DFT results

At the HSE level, the (110) surface of Nb5W4Mo (P4/mmm) (6.8 Å film) shows a vacuum work function of 4.76 eV. At the r2SCAN+rVV10 level, a (11-20)-oriented Ba2NiRh surface (R3m, No. 160) (8.5 Å thick film) shows a vacuum work function of 2.41 eV. At the r2SCAN+SOC level, a (100)-oriented Hf2NNiZn surface (P4/nmm, No. 129) (6.8 Å thick film) shows a vacuum work function of 3.76 eV. According to rVV10, a (100)-oriented GePdPt surface (I-4m2, No. 119) (4.0 Å thick film) has a vacuum work function of 5.14 eV.